Simulation summary

1. GaN (gallium nitride), Sb<sub>Ga</sub>, net spin 0 μB at charge +2 and 1 μB at charge +1: DFT-r2SCAN (remark: from an extrapolated curve; such values missed their lab check) Franck–Condon shift d<sub>FC</sub> in charge state +1, from the geometry of charge state +2 0.55 eV, electron–phonon coupling strength (Huang–Rhys factor) in charge state +1, from the geometry of charge state +2 9.4
2. bare Si(100), with buckled dimers (p(2×2)), surface Si atom (bonded to 3 Si, and to B of the adsorbate; 0.1 Å below the adsorbate-free surface's top heavy atom) beside intact adsorbed BMe3, coverage 0.85 per nm²: r²SCAN on r²SCAN+rVV10 geometries (remark: at best metastable, as a reacted form is lower) initial-state Bader charge of Si (no core hole) 0.39 e, Bader charge of Si with the core hole (hole charge included) -0.99 e
3. perovskite (SrTiO<sub>3</sub>)_4 containing 1 Ti-site Y and 1 O-site F, lowest arrangement found, stress-free, space group P1: DFT-PBEsol (remark: not checked against measurements) calculated VBM–CBM gap 2.38 eV
4. InGaZnO4 (P2/m), Os on Ga's site, Ga and Zn ordered in rows, charge +2, spin 1/2, about Cs symmetry, nucleus: Ga with 4 O at 1.87 to 1.93 Å, 3.19 Å from the atom with the most spin: DD-PBE0 on HSE06 geometries e²qQ/h for ⁶⁹Ga 11.3 MHz, N↑ − N↓ in the atom's Voronoi cell -0.001 electrons